Formula; Symmetry; System; Method; Result; measured
ScTiCu4In2; P4/mmm; P4/mmm order with 67% unlike pairs; r2SCAN; "lattice constant a 4.274 Å; lattice constant c 7.040 Å; density 7.448 g/cm³; mean distance to the nearest neighbour 2.742 Å"; -
Au2CuAlTe4; Aem2, orthorhombic; -; r2SCAN; "lattice constant a 8.653 Å; lattice constant b 8.626 Å; lattice constant c 12.26 Å; density 7.220 g/cm³; mean distance to the nearest neighbour 2.614 Å; shortest distance from Cu to its first shell of neighbours 2.554 Å"; -
Ag2HfS2Se; C2/m, monoclinic; -1% uniaxial strain along [010]; HSE06; "lattice constant a 19.65 Å; lattice constant b 3.810 Å; lattice constant c 7.399 Å; density 6.445 g/cm³; mean distance to the nearest neighbour 2.473 Å; shortest distance from Se to its first shell of neighbours 2.567 Å"; -
Pb3HgTe4; P-1, triclinic; C2/m order; PBEsol; "lattice constant a 4.494 Å; lattice constant b 7.681 Å; lattice constant c 7.805 Å; density 8.692 g/cm³; mean distance to the nearest neighbour 3.114 Å"; -
TaCu6Al5; Cmmm, orthorhombic; -; r2SCAN; "lattice constant a 4.073 Å; lattice constant b 12.52 Å; lattice constant c 6.295 Å; density 7.215 g/cm³; mean distance to the nearest neighbour 2.521 Å; shortest distance from Ta to its first shell of neighbours 2.660 Å"; -
Ta2Si; I4/mcm; +0.8% uniaxial strain along [110]; r2SCAN; "lattice constant a 6.191 Å; lattice constant c 5.032 Å; density 13.43 g/cm³; mean distance to the nearest neighbour 2.596 Å; shortest distance from Si to its first shell of neighbours 2.516 Å; longest distance from Si to its first shell of neighbours 2.642 Å"; "unstrained Ta2Si (CuAl2 type, I4/mcm): a = 6.157, c = 5.04 Å; unstrained Ta2Si (tetragonal, I4/mcm): density = 13.54 g/cm³ (theoretical density)"
Ag2SnSe3; Cmc21; -3% biaxial strain in the (001) plane; r2SCAN; "lattice constant a 12.41 Å; lattice constant b 7.221 Å; lattice constant c 7.243 Å; density 5.848 g/cm³; mean distance to the nearest neighbour 2.544 Å; shortest distance from Ag to its first shell of neighbours 2.585 Å"; Ag2SnSe3 (cubic): density = 7.02 g/cm³ (synthesized at 6.5 GPa and 1000 C)
Zr3Au2In; P4/mmm, tetragonal; -1% uniaxial strain along [001]; r2SCAN; "lattice constant a 3.155 Å; lattice constant c 12.25 Å; density 10.65 g/cm³; mean distance to the nearest neighbour 2.994 Å; shortest distance from Au to its first shell of neighbours 2.963 Å; longest distance from Au to its first shell of neighbours 3.155 Å"; -